Calculated properties

CaMgP2Se6, sheet; r²SCAN-L; ionization potential (IP): 6.26 eV
MgInAlTe₄ in No. 82, Ti substituting for In (Ti(In)), substituted fraction x = 1/5; HSE06 (remark: doubtful: it includes the strain energy of another functional's geometry); ΔE_sub: -0.32 eV
Mg₂YSnN in No. 123, neutral interstitial C (Cᵢ), supercell of 30 atoms; LDA; density of states N(E) averaged over approximately E_F ± 0.4 eV: 0.125 states/eV per atom
IrNi(101̄0) in No. 166, slab thickness = 4.6 Å; vdW-DF (remark: doubtful: it includes the strain energy of another functional's geometry); surface formation energy: 2.66 J m-2